First-principles data

Formula	Functional	Remark	Thermochemical threshold energy at 0 K [eV]
gas-phase dissociative ionization e⁻ + Co(allyl)(CO)3 → Co(CO)3⁺ + allyl + 2 e⁻	ωB97M-V//ωB97X-D3(BJ)	not checked against measurements; far from the other functionals; the double hybrid and the other functionals disagree	8.97